First-principles data

## MoHfN$_2$ (space group P$\bar{6}$m2, no. 187)
LAK results
heat of formation: -1.0 eV per atom

## SnRuBa$_2$O$_6$ (space group P4/mmm, no. 123)
DFT-r2SCAN results
remark: doubtful: it includes the strain energy of another functional's geometry
heat of formation: -2.2 eV per atom